First-principles data

Q: What does MACE-MPA-0 (machine-learned potential) give for Ga₃AlPSb₃ [R3m, #160]?
A: The G_Hill is 26.54 GPa, the Young's modulus (Voigt–Reuss–Hill average) is 68.18 GPa, the c11 is 93.06 GPa, the c12 is 35.43 GPa, the c13 is 28.09 GPa and the c33 is 105.2 GPa.

Q: What does DFT (PBEsol) give for Zn₂GeSiN₄ [I-4, #82]?
A: The G_Hill is 108.1 GPa, the Young's modulus (Voigt–Reuss–Hill average) is 274.2 GPa, the c11 is 287.7 GPa, the c12 is 145.0 GPa and the c13 is 158.3 GPa.

Task: estimate the PET-OMAD-S (machine-learned potential) result for Ta₂V₂CN [P3m1, #156].
Answer: G_Hill 91.98 GPa, Young's modulus (Voigt–Reuss–Hill average) 244.0 GPa, c11 416.4 GPa, c12 128.9 GPa, c13 156.5 GPa and c33 389.3 GPa

Task: estimate the PET-MAD-S 1.6 (machine-learned potential) result for the Pd-In compound PdIn₂ [I4/mcm, #140].
Answer: G_Hill 20.02 GPa, Young's modulus (Voigt–Reuss–Hill average) 54.87 GPa, c11 95.46 GPa, c12 68.35 GPa, c13 55.69 GPa and c33 87.18 GPa